Computed values

- ScF3(100) at its fivefold site, top Sc atom (originally bonded to 5 F) carrying 1 CF3COO (the surface has 1 F fewer), 1.62 nm² cell: r²SCAN+rVV10 (remark: includes a rearrangement of the surface) Bader charge of the Sc atom 2.28 e, total Bader charge of the ligands -0.73 e, outward displacement of the Sc atom 0.06 Å, length of the Sc atom's shortest bond to the surface 2.00 Å, number of the Sc atom's remaining bonds to the surface 5